SnSr6SiO2 (P4/mmm, No. 123) / SevenNet-l3i5 (machine-learned potential) / volume 27.0 Å³ per atom
HfAg2MgSe4 (I-4, No. 82) / HSE12s / elastic constant C13 41.12 GPa / elastic constant C33 56.36 GPa / elastic constant C44 15.01 GPa / Poisson's ratio (Hill average) 0.383 / longitudinal speed of sound in a polycrystal 3.341 km/s / transverse speed of sound in a polycrystal 1.455 km/s
Al2Ga2NAs3 (P3m1, No. 156) / MACE-MPA-0 (machine-learned potential) / formation energy -0.40 eV per atom
Zn3Pd2 (P-3m1, No. 164) / DFT-LDA (remark: doubtful: it includes the strain energy of another functional's geometry) / formation energy -0.28 eV per atom
Sn4Ga3AlSe4 (Pm, No. 6), lattice fixed to that of AlGa3Sn4Te4 / BEEF-vdW / density of states within about 0.4 eV of the Fermi level 0.169 states/eV per atom
La2SiO5 (C2/c, No. 15), +1.5% (001) biaxial strain / r2SCAN+SOC / mean electron effective mass 0.78 electron masses
TiHf2Se3Te3 (P3m1, No. 156) / LDA+SOC (remark: doubtful: the average over energy may be far from the value at the Fermi level itself, and can even change the other way) / density of states within about 0.2 eV of the Fermi level 0.321 states/eV per atom
Hf4ZrS10 (C2/m) / TASK / calculated smallest direct gap 1.799 eV